r2SCAN+U run on InCrCl3 (Pm-3m, No. 221) finished: NN Cr–Cl separation = 2.48 angstrom, NN In–Cl separation = 3.50 angstrom
r2SCAN shifted to the HSE06 gap run on Sr2ZnRhO6 (I4/m, No. 87) finished: n_⊥c (λ = 589 nm) = 1.91, c-axis refractive index at 589 nm = 2.00
r2SCAN+rVV10 run on Rb2ZrTeS2 (Cmcm, No. 63) finished: NN Zr–S separation = 2.52 angstrom, NN Zr–Te separation = 2.71 angstrom, NN Rb–S separation = 3.36 angstrom
r2SCAN shifted to the HSE06 gap run on afwillite (Ca3Si2O6(OH)2·2H2O) finished: long-wavelength limit of the optical refractive index n_∞ = 1.62, optical permittivity ε_opt = 2.62, n at 589 nm = 1.63, long-wavelength birefringence = 0.015, refractive-index anisotropy at 589 nm = 0.015, Abbe number = 70; vs measured: refractive index 1.62 (afwillite, powder, mean index)